{"compound": "4H-silicon carbide", "system": "Sc substitutional on Si neighboring a Be substitutional on Si, 4H polytype, charge -1, on the Si site with 4 C at 1.88 to 1.89 Å, atom: Be with 4 C at 1.77 to 2.08 Å, part of the defect", "method": "r²SCAN ΔSCF", "remark": "such values missed their lab check, which had only other elements; HSE06 may give another structure; functionals differ on Be's initial-state shifts", "Be 1s initial-state CLS vs. Be_Si (q = -2) [eV]": 0.65, "Be 1s XPS shift due to final-state effects (referenced to beryllium substituting for silicon in the -2 charge state) [eV]": 0.08}